Calculated properties

With transition-state theory on rev-vdW-DF2//r2SCAN+rVV10 (no better than guessing on published processes), we obtain for the initial uptake of MoO2Br2 after the inhibitor aniline (100 Pa; a layer with a one-molecule gap in each cell wherever it stays) on adsorbate-free TiN(100) paired with non-crystalline SiO2 bearing 4.1 OH per square nanometre (P_prec = 10 Pa) (remark: this method missed its lab check on sticking probabilities; first steps on ideal surfaces, not a film's selectivity; one patch of a glass that a learned potential made; the limits are for a further step that takes 1 s or no time; the slab has a lower form; this approach missed its lab check on selectivity; uptake on TiN(100) may be too high) a lower limit of log10 of the uptake rate on TiN(100) over that on SiO2 (250 °C) of 3.4, a lower limit of log10 of the uptake rate on TiN(100) over that on SiO2 (400 °C) of 3.8, a lower limit of log10 of the uptake rate on TiN(100) over that on SiO2 (550 °C) of 4.0, a upper limit of log10 of the uptake rate on TiN(100) over that on SiO2 (250 °C) of 6.5, a upper limit of log10 of the uptake rate on TiN(100) over that on SiO2 (400 °C) of 6.2 and a upper limit of log10 of the uptake rate on TiN(100) over that on SiO2 (550 °C) of 6.0.

Calculations on gaseous SiH2Br⁺ (singlet, cation of: bromosilyl radical) with ωB97X-D3(BJ) yield a zero-point energy of 0.465 eV.

Calculations on gaseous TiCl3(NC4H8) (name: trichloro(pyrrolidino)titanium) with PBE0-D3(BJ)//ωB97X-D3(BJ) (remark: not checked against measurements; the ion is at best metastable) yield an adiabatic ionization energy of 8.29 eV.

With DFT (r2SCAN), we obtain for a Zn atom (bonded to 4 O; 2.43 Å from the defect) at an O vacancy (charge +2; the missing O was bonded to 1 In and 3 Zn; nearest metals Zn at 2.4 Å, Zn at 2.4 Å, Zn at 2.4 Å, In at 2.6 Å and Zn at 3.1 Å) in amorphous phase of In-Ga-Zn-O with 1:1:4 cation stoichiometry (remark: such values missed their lab check; a learned potential made the glass; includes a lasting rearrangement of the glass) a quadrupole coupling C_Q of ⁶⁷Zn of 18.0 MHz and a field-gradient asymmetry η of 0.52.

With harmonic transition-state theory on optB88-vdW//rev-vdW-DF2, we obtain for the reaction Ru(PhEt)(chd)* + O* → Ru(chd)* + cyclo[C(CH2CH3)CH(O)CHCHCHCH]* on Ru(10-15) (PhEt: ethylbenzene, chd: 1,3-cyclohexadiene) (remark: the same calculation in rev-vdW-DF2 missed its lab check on barriers; the saddle is only one stage's, and another may be higher; the barrier may be far too high, as the path may not begin at the reactant's lowest pose; the path may not begin at the reactant's pose; DFT didn't follow the whole path) a log10 of the backward rate constant in s⁻¹ (300 °C, per site at unit coverages) of -0.7.

Calculations on conversion of surface-bound cyclo[C(CHC)CCHCHCH] to cyclo[C(CHC)CCCHCH] by O adatoms, with OH* as co-product, on Ir(111) with rev-vdW-DF2 yield a C-H distance in the transition state (breaking bond) of 1.45 Å, a H-O distance in the transition state (forming bond) of 1.21 Å, a magnitude of the transition state's imaginary frequency (rigid slab) of 1435 cm-1, a net Bader charge on the adsorbate in the transition state of -1.26 e and a zero-point correction to the forward barrier of -0.15 eV.

With PBE0-D3(BJ)//ωB97X-D3(BJ), we obtain for gaseous SiMeBr3 (name: tribromo(methyl)silane) (remark: not checked against measurements) a vertical ionization energy of 10.12 eV, an adiabatic ionization energy of 9.86 eV, an adiabatic electron affinity of 0.85 eV and an anion vertical detachment energy of 2.60 eV.

Calculations on a Cl substitutional on As (Cl_{As}) in AsGa (charge +2, atom: Ga with 3 As at 2.41 Å and 1 Cl at 2.77 Å, 2.8 Å from the defect) with HSE06 ΔSCF on r2SCAN geometries (remark: such values missed their lab check, which had only other elements; one k-point can split like atoms by about 0.3 eV) yield a core-level Ga 2p binding-energy shift (relative to the perfect crystal) of 1.06 eV.

Calculations on an In atom (neighbours O at 2.10, 2.10, 2.12, 2.15 and 2.18 Å; nearest metal In at 3.19 Å; 4.06 Å from the defect) at interstitial H (charge 0; as H on metal; nearest metals Zn at 2.0 Å, Ga at 2.5 Å, Zn at 2.6 Å, Ga at 2.8 Å and Ga at 3.2 Å) in amorphous InGaZnO4 with DFT (r2SCAN) (remark: a learned potential made the glass; the structure isn't a minimum in HSE06; this method's Ga and In couplings were 30 to 70% too small in two measured radicals; the isotropic part lacks core polarization; this form is never the stable one in HSE06) yield an isotropic ¹¹⁵In hyperfine coupling of 46.7 MHz, a principal ¹¹⁵In hyperfine value (smallest in size) of 40.2 MHz, a principal ¹¹⁵In hyperfine value (middle in size) of 40.6 MHz and a principal ¹¹⁵In hyperfine value (largest in size) of 59.3 MHz.

Calculations on the reaction SiH2* → SiH* + H* (decomposition of an adsorbed fragment; the group's H moves to a surface Si atom that is bonded to its site) bridging neighbouring atoms of two dimers in one row (Si and Si) on otherwise clean Si(001)-2×1 under −1.5% in-plane strain (2.29 nm² simulation cell) with r2SCAN+rVV10 (remark: not checked against measurements; a state with two lone dangling bonds may have a lower, spin-polarized form; its electronic state is in doubt) yield a reaction energy of 0.09 eV.

Calculations on the gas-phase dissociative electron attachment e⁻ + ZnEt(nPr) → ZnEt⁻ + nPr with B2GP-PLYP-D3(BJ)//ωB97X-D3(BJ) (remark: not checked against measurements) yield a thermochemical threshold energy at 0 K of 2.06 eV.

With rev-vdW-DF2//r2SCAN+rVV10, we obtain for the reaction O-[C3H7Cl2Si]* + MoO2Cl2 → O-MoOCl2(O[C3H7Cl2Si])* at a full inhibitor layer of trichloro(propyl)silane (bound by Si(nPr)Cl3 + H* → SiC3H7Cl2* + HCl; 2.7 per nm²) on amorphous Al2O3 with 7.2×10¹⁴ OH/cm² (1.11 nm² periodic slab model) (remark: not checked against measurements; one patch of a glass that a learned potential made; the slab has a lower form) a reaction energy (from the separated reactants to the adsorbed products) of -0.76 eV.

With DFT-PBEsol, we obtain for polar orthorhombic (Pca21) Hf0.5Zr0.5O2 ((111) film at +2% biaxial strain, one quasi-random Hf16Zr16O64 cell, single domain, axis 1 the long one and 3 along the polarization as counted from fluorite) (remark: not checked against measurements) an elastic constant C11 of 309 GPa, an elastic constant C22 of 370 GPa, an elastic constant C33 of 366 GPa, an elastic constant C23 of 115 GPa, an elastic constant C13 of 85 GPa and an elastic constant C12 of 111 GPa.

With hybrid DFT (HSE06), we obtain for a Cu substitutional on Si (Cu_{Si}) in N2OSi2 [Cmc21] (charge 0, spin 3/2, about C1 symmetry, nucleus: Si with 1 O at 1.61 Å and 3 N at 1.71 to 1.77 Å, 3.16 Å from the atom with the most spin) (remark: the isotropic part lacks core polarization) an isotropic ²⁹Si hyperfine coupling a of 7.95 MHz and an axial ²⁹Si hyperfine coupling b (A∥ = a + 2b) of -0.41 MHz.

With harmonic transition-state theory on optB88-vdW//rev-vdW-DF2, we obtain for the surface reaction CH2NH2(a) → CH2NH(a) + H(a) on the Si termination of HfSi(210) (unit cell axes b < c < a) (remark: the same calculation in rev-vdW-DF2 missed its lab check on barriers) a log10 of the forward rate constant in s⁻¹ (200 °C) of 3.2, a log10 of the forward rate constant in s⁻¹ (300 °C) of 4.9, a log10 of the forward rate constant in s⁻¹ (400 °C) of 6.0 and a log10 of the backward rate constant in s⁻¹ (300 °C, per site at unit coverages) of 2.4.

Calculations on the reaction [C2HN3]H* + RuO4 → [C2HN3]ORuO2(OH)* at a full inhibitor layer of 1,2,4-triazole (bound by triazole + NH2* → C2H2N3* + NH3; 3.4 per nm²) on NH2/NH-terminated amorphous Si3N4 (4.3 NH2/nm², 4.3 NH/nm²) (lateral cell area 1.16 nm², under 10 Pa of gas) with transition-state theory on r2SCAN+rVV10 (remark: not checked against measurements; its edge-sharing tetrahedra may be unusually reactive; one patch of a glass that a learned potential made; the slab has a lower form; with estimated vibrations) yield a Arrhenius activation energy of the reaction from the adsorbed state (250 °C) of 1.22 eV, a log10 of the prefactor of the reaction from the adsorbed state in s⁻¹ (250 °C) of 11.7, a log10 of the rate constant of the reaction from the adsorbed state in s⁻¹ (250 °C) of 0.0, a log10 of the reverse rate constant in s⁻¹ (250 °C) of -9.0 and a log10 of the reaction probability per collision (250 °C) of -10.0.

Calculations on HF adsorbed on Mo/Si-terminated tetragonal MoSi2(110) with RPBE//rev-vdW-DF2 (remark: the same calculation in rev-vdW-DF2 missed its lab check on binding energies) yield a harmonic free energy of adsorption at 10 Pa (200 °C) of 0.91 eV, a harmonic free energy of adsorption at 10 Pa (300 °C) of 1.11 eV and a harmonic free energy of adsorption at 10 Pa (400 °C) of 1.31 eV.

Calculations on the reaction N(surface) + H2O(g) + 1/2 H2(g) → O(surface) + NH3(g) on initially pristine TiN (100), with 8.4 N per nm² replaced by O (in-plane supercell area: 0.71 nm2) with rev-vdW-DF2//r2SCAN+rVV10 (remark: not checked against measurements) yield a mean reaction energy (from zero up to this coverage) of -0.28 eV and a mean reaction energy (from 5.6 per nm² up to this coverage) of 0.03 eV.

With r2SCAN-D4//ωB97X-D3(BJ), we obtain for the gas-phase ion-pair formation e⁻ + Mg(OEt) → Mg⁺ + OEt⁻ + e⁻ (remark: not checked against measurements) a thermochemical threshold energy at 0 K of 8.43 eV.

With DD-RSH-CAM, we obtain for interstitial Cu (Cu_{i}) in beta-Ga2O3 (remark: a lower state may be missing; the carriers may be the host's own; a charge may not be stable; a further charge may be stable; this method missed its lab check) a highest stable charge of 3 e.

Calculations on a C atom (in C6H14NSi; bonded to 3 H and C; one of 4 alike) of reacted SiH3(NiPr2) (split into C6H14NSi (on Rh) and 3 × H (on Rh)) on adsorbate-free Rh (111) facet (areal coverage of 1.01 per square nanometer) with r2SCAN on r2SCAN+rVV10 geometries (remark: other products may be lower) yield a Bader charge of C (ground state) of 0.09 e and a range of the initial-state C 1s shifts over the like atoms (highest less lowest) of 0.10 eV.

With DFT-PBEsol, we obtain for non-polar orthorhombic (Pbcn) HfO2 with Yb on 6.25% of the cation sites and compensating vacancies on 1.56% of the O sites (stress-free, one quasi-random Hf30Yb2O63 cell) (remark: not checked against measurements) a shortest edge of the pseudocubic cell of 4.958 Å, a middle edge of the pseudocubic cell of 5.190 Å and a longest edge of the pseudocubic cell of 5.644 Å.

Calculations on gaseous AlHCl (name: chlorohydridoaluminium) with binary-encounter-Bethe (BEB) theory on Hartree-Fock orbitals with an ωB97M-V threshold (remark: not checked against measurements) yield a peak total electron-impact ionization cross section of 7.03 Å² and an electron energy at the peak of the ionization cross section of 58 eV.

With DD-r2SCAN, we obtain for a Cd substitutional on Ga (Cd_{Ga}) in GaN (spin magnetic moments of 1 and 0 μB in charge states 0 and -1, respectively) (remark: from an extrapolated curve; such values missed their lab check) a relaxation energy (charge 0, from the geometry of charge -1) of 0.37 eV and a Huang Rhys factor (charge 0, from the geometry of charge -1) of 8.8.